First-principles data

1. CuRuSeTe (R3m): PET-OMat-S (machine-learned potential) elastic stiffness coefficient c11 84.45 GPa, elastic stiffness coefficient c12 74.53 GPa, elastic stiffness coefficient c13 79.25 GPa, elastic stiffness coefficient c33 102.7 GPa, elastic stiffness coefficient c44 -10.97 GPa
2. SrSnO2 (P4mm), same cell size and shape as BaSnO2: r2SCAN meta-GGA elastic stiffness coefficient c11 64.51 GPa, elastic stiffness coefficient c12 66.47 GPa, elastic stiffness coefficient c13 21.60 GPa, elastic stiffness coefficient c33 12.61 GPa, elastic stiffness coefficient c44 13.70 GPa
3. CoCuSbP (P3m1): SevenNet-0 (machine-learned potential) elastic stiffness coefficient c11 157.2 GPa, elastic stiffness coefficient c12 103.4 GPa, elastic stiffness coefficient c13 92.07 GPa, elastic stiffness coefficient c33 162.0 GPa, elastic stiffness coefficient c44 -44.62 GPa
4. β-titanium, pressure: 2 GPa: GFN1-xTB (tight binding) elastic stiffness coefficient c11 120.8 GPa, elastic stiffness coefficient c12 156.7 GPa, elastic stiffness coefficient c44 96.91 GPa
5. PbZnTe2 (R3m): PET-OMAD-S (machine-learned potential) (remark: doubtful: the cell is unstable against strain in DFT) elastic stiffness coefficient c11 46.45 GPa, elastic stiffness coefficient c12 21.12 GPa, elastic stiffness coefficient c13 15.97 GPa, elastic stiffness coefficient c33 43.52 GPa, elastic stiffness coefficient c44 -10.84 GPa
6. Heusler MnNi2Si: SevenNet-l3i5 (machine-learned potential) elastic stiffness coefficient c11 152.9 GPa, elastic stiffness coefficient c12 171.3 GPa, elastic stiffness coefficient c44 82.17 GPa
7. Li8Se3O (Pm-3m): DFT (PBE) (remark: doubtful: the cell is unstable against strain in DFT) elastic stiffness coefficient c11 83.91 GPa, elastic stiffness coefficient c12 16.44 GPa, elastic stiffness coefficient c44 -54.92 GPa
8. Hf3Ge3N8 (R3): PET-OMAD-S (machine-learned potential) elastic stiffness coefficient c11 193.7 GPa, elastic stiffness coefficient c12 105.8 GPa, elastic stiffness coefficient c13 121.9 GPa, elastic stiffness coefficient c33 277.4 GPa, elastic stiffness coefficient c44 39.79 GPa
9. GaScO3 (R3m): MACE-MPA-0 (machine-learned potential) (remark: doubtful: the cell is unstable against strain in DFT) elastic stiffness coefficient c11 221.7 GPa, elastic stiffness coefficient c12 218.9 GPa, elastic stiffness coefficient c13 64.18 GPa, elastic stiffness coefficient c33 238.9 GPa, elastic stiffness coefficient c44 45.62 GPa
10. Ag3Cu3Sn2 (R3m): PET-OMat-S (machine-learned potential) elastic stiffness coefficient c11 117.8 GPa, elastic stiffness coefficient c12 83.05 GPa, elastic stiffness coefficient c13 66.26 GPa, elastic stiffness coefficient c33 124.3 GPa, elastic stiffness coefficient c44 -2.69 GPa
11. Sn2PbSeTe2 (P3m1): DFT (PBE) elastic stiffness coefficient c11 71.25 GPa, elastic stiffness coefficient c12 19.14 GPa, elastic stiffness coefficient c13 20.07 GPa, elastic stiffness coefficient c33 32.56 GPa, elastic stiffness coefficient c44 -98.10 GPa
12. WMoCuAl5 (P4/mmm): SevenNet-0 (machine-learned potential) elastic stiffness coefficient c11 152.9 GPa, elastic stiffness coefficient c12 156.3 GPa, elastic stiffness coefficient c13 133.7 GPa, elastic stiffness coefficient c33 238.2 GPa, elastic stiffness coefficient c44 36.10 GPa
13. K2ZnC2O6 (R-3m): LDA+U (remark: doubtful: the cell is unstable against strain in DFT) elastic stiffness coefficient c11 207.4 GPa, elastic stiffness coefficient c12 93.48 GPa, elastic stiffness coefficient c13 46.14 GPa, elastic stiffness coefficient c33 77.98 GPa, elastic stiffness coefficient c44 -2.76 GPa
14. Ba2Hf2As3Br3 (P-6m2): PET-OMat-S (machine-learned potential) elastic stiffness coefficient c11 44.10 GPa, elastic stiffness coefficient c12 38.41 GPa, elastic stiffness coefficient c13 16.68 GPa, elastic stiffness coefficient c33 46.25 GPa, elastic stiffness coefficient c44 -5.41 GPa
15. Fe2CoNi (P4/mmm): PET-OMat-S (machine-learned potential) elastic stiffness coefficient c11 167.4 GPa, elastic stiffness coefficient c12 190.1 GPa, elastic stiffness coefficient c13 134.6 GPa, elastic stiffness coefficient c33 231.7 GPa, elastic stiffness coefficient c44 98.43 GPa
16. LaScO3 (lanthanum scandate) (P3m1): MACE-MPA-0 (machine-learned potential) elastic stiffness coefficient c11 152.1 GPa, elastic stiffness coefficient c12 132.8 GPa, elastic stiffness coefficient c13 61.96 GPa, elastic stiffness coefficient c33 117.4 GPa, elastic stiffness coefficient c44 45.21 GPa